Computed values

Task: estimate the DFT-r2SCAN result for Sc2Cu5Ga3 (space group Cmc21).
Answer: density 7.03 g/cm³, energy above competing phases 46 meV/atom, cohesive energy 3.94 eV/atom and states at Fermi level 0.26 per eV per atom

Task: estimate the DFT-HSE06 result for TmIn(BO3)2 (space group No. 148) (remark: 4f levels left out).
Answer: computed band gap 5.77 eV